DFT results

Within HISS, W$_{3}$VCrN$_{5}$ in R3m, #160 (with the lattice vectors of Nb$_{3}$VCrN$_{5}$) is found to have a calculated energy gap of 0.00 eV.
Within SevenNet-0 (machine-learned potential), Ni$_{2}$BrCl$_{3}$ in P$\bar{1}$, #2 (P$\bar{1}$ site ordering, fraction of unlike pairs = 50%) (remark: doubtful: it includes the strain energy of another functional's geometry) is found to have an E − E(P1 order, 50% unlike pairs) of -0.856 meV per atom.
Ni$_{3}$Au$_{2}$Zn$_{3}$ in P$\bar{4}$m2, #115 (-0.75% strain applied along the [001] axis) was studied in r2SCAN, where its mean atomic volume equals 13.2 Å³ per atom.
Mn$_{2}$GeBr$_{6}$ in P$\bar{3}$1m, #162 (P$\bar{3}$1m site ordering, fraction of unlike pairs = 67%) was studied in PBEsol+DMFT, where its largest local d moment surviving at long times in the paramagnet equals 4.869 μB and its max. instantaneous d moment equals 4.882 μB.
Within r2SCAN, CrNi$_{5}$P in P4/mmm, #123 is found to have a magnetic moment per atom of 0.45 μB/atom.
NbZrInC in P$\bar{3}$m1, #164 was studied in r²SCAN+SOC, where its ΔE$_{f}$ equals -0.70 eV per atom.
Hf$_{2}$VIn in P4/mmm, #123 (+1% (001) biaxial strain) was studied in r2SCAN, where its optical reflectance for 589 nm light equals 47.02 %, its index of refraction at 589 nm equals 3.886, its index of refraction at 193 nm equals 1.129 and its Im(ñ) at 193 nm equals 2.066.
C$_{8}$H$_{6}$O$_{4}$ in P$\bar{1}$, #2 (P = 2 GPa) was studied in rVV10, where its wavenumber of the lowest-lying optical phonon at the Brillouin zone centre (negative if imaginary) equals 74.24 cm^-1.
Sc$_{3}$Te$_{4}$ in C2/m, #12 was studied in r2SCAN, where its mean atomic volume equals 29.1 Å³ per atom.
Within r²SCAN+D3(BJ), WMo2S2Te4 in P3m1 (+1% uniaxial strain along [11-20]) is found to have an average strain perpendicular to the loading direction of -0.186 %.
Within HSE06, MgBe$_{2}$Zn$_{2}$S$_{5}$ in R3m, #160 (-2% (10$\bar{1}$0) biaxial strain) is found to have a mean atomic volume of 17.7 Å³ per atom.
Os$_{4}$Al in I4/m, #87 was studied in LDA, where its density of states within about 0.2 eV of the Fermi energy equals 0.924 states/eV per atom.